First-principles data

With ωB97M-V/C-PCM//B3LYP-D4, we obtain for Si-N bond breaking by aqueous N(CH₃)₄⁺/OH⁻ etchant in the Si nitride model cluster SiH(OH)₂-NHSiH₃ (associative mechanism, 3 additional explicit waters, preformed etchant complex at 1 mol/L) (remark: this method missed its lab check) a Gibbs energy of the reactant complex relative to the separated reactants (25 °C) of -25.9 kJ/mol, a Gibbs energy of the first transition state relative to the separated reactants (Si-O forms, 25 °C) of 23.1 kJ/mol, a Gibbs energy of the intermediate relative to the separated reactants (adduct, 25 °C) of -8.2 kJ/mol, a Gibbs energy of the second transition state relative to the separated reactants (Si-N breaks and 2 H transfers, 25 °C) of 37.9 kJ/mol and a Gibbs energy of the product complex relative to the separated reactants (25 °C) of -42.6 kJ/mol.